DFT results

## clean W(110) surface, reaction TaCl5 → TaCl4* + Cl* at a full inhibitor layer of butanethiol (bound by BuSH → C4H9* + S* + ½ H2; 2.7 per nm²), 1.48 nm² cell
rev-vdW-DF2//r²SCAN+rVV10 results
remark: not checked against measurements; the inhibitors move aside, over an unknown barrier; the top may be a constrained point on the way into the layer
apparent barrier (transition state vs. separated reactants): -0.35 eV

## non-crystalline SiO2 with 4.1 surface OH groups per square nanometer, reaction O-[C3H9Si]* + CoCp2 → O-Co(C5H5)* + [C3H9Si]C5H5 (CoCp2 = bis(cyclopentadienyl)cobalt) at a full inhibitor layer of (dimethylamino)trimethylsilane (bound by SiMe3(NMe2) + H* → SiC3H9* + C2H7N; 2.8 per nm²), 1.45 nm² cell
HSE06-D3(BJ)//r²SCAN+rVV10 results
remark: not checked against measurements; from a constrained structure, not a true saddle; one patch of a glass that a learned potential made; the slab has a lower form
apparent barrier (transition state vs. separated reactants): 3.31 eV
ΔE‡ (from the adsorbed state): 3.84 eV

## clean Ru(0001) surface, reaction [C2H5O]* + Ru(tmm)(CO)3 → [C2H5O]Ru(tmm)(CO)2* + CO (Ru(tmm)(CO)3 = tricarbonyl(trimethylenemethane)ruthenium) at a full inhibitor layer of ethanol (bound by EtOH → C2H5O* + ½ H2; 5.7 per nm²), 1.57 nm² cell
rev-vdW-DF2//r²SCAN+rVV10 results
remark: not checked against measurements; from a constrained structure, not a true saddle
apparent barrier (transition state vs. separated reactants): 3.59 eV
ΔE‡ (from the adsorbed state): 3.96 eV

## amorphous Si3N4 with 4.3 NH2 and 4.3 NH per nm², reaction N-H* + MoOF4 → N-MoOF3* + HF, 1.16 nm² cell
HSE06-D3(BJ)//r²SCAN+rVV10 results
remark: r2SCAN+rVV10 missed its lab check on barriers; its edge-sharing tetrahedra may be unusually reactive; one patch of a glass that a learned potential made; the slab has a lower form
apparent barrier (transition state vs. separated reactants): -0.85 eV

## amorphous Al2O3 with 7.2 OH per nm², reaction [C2H5O]* + Hf(NMe2)4 → NMe2* + [C2H5O]Hf(NMe2)3 (Hf(NMe2)4 = tetrakis(dimethylamido)hafnium) at a full inhibitor layer of ethanol (bound by EtOH + OH* → C2H5O* + H2O; 5.4 per nm²), 1.11 nm² cell
optB88-vdW//r²SCAN+rVV10 results
remark: not checked against measurements; from a constrained structure, not a true saddle; one patch of a glass that a learned potential made; the products lie above the transition state; the slab has a lower form
apparent barrier (transition state vs. separated reactants): 0.07 eV

## non-crystalline HfO2 with 6.7 surface OH groups per square nanometer, reaction [C4H10O3P]* + Ru(tmm)(CO)3 → [C4H10O3P]Ru(tmm)(CO)2* + CO (Ru(tmm)(CO)3 = tricarbonyl(trimethylenemethane)ruthenium) at a full inhibitor layer of butylphosphonic acid (bound by BuPO3H2 + OH* → PC4H10O3* + H2O; 3.3 per nm²), less one molecule per cell,, 1.19 nm² cell
optB88-vdW//r²SCAN+rVV10 results
remark: not checked against measurements; an unconfirmed saddle; one patch of a glass that a learned potential made
apparent barrier (transition state vs. separated reactants): 0.74 eV
ΔE‡ (from the adsorbed state): 1.74 eV